DFT results

Within Quantum ESPRESSO (PBE, charged gate), H|Ge1Si1|H at +1% strain with 8.4×10¹² holes per cm² is found to have a Stark shift of the gap of 21 meV, a gate voltage of -0.698 V and a capacitance-equivalent thickness of 1.72 nm.
Within VASP (PBE, rigid bands), Br|Si3|CH3 with 10×10¹² electrons per cm² is found to have a Stark shift of the gap of 24 meV, a gate voltage of 0.833 V and a capacitance-equivalent thickness of 1.49 nm.
Within VASP (PBE, rigid bands), Cl|Si5|NC at −2% strain with 25×10¹² holes per cm² is found to have a Stark shift of the gap of -54 meV, a gate voltage of -2.80 V and a capacitance-equivalent thickness of 1.65 nm.